First-principles data

rev-vdW-DF2 gives the reaction CH3C(CH2)(O)C(CH)CH2* + O* → CH3C(CH)(O)C(CH)CH2* + OH* on Ru(10-11) (remark: this method missed its lab check) an E_a relative to separately adsorbed reactants of 1.56 eV.
rev-vdW-DF2 predicts that cyclo[C(CHCH3)CHCHCHCHCH]* + O* → cyclo[C(CHCH2)CHCHCHCHCH]* + OH* on Mo(110) (remark: this method missed its lab check) has an E_a relative to separately adsorbed reactants of 1.13 eV.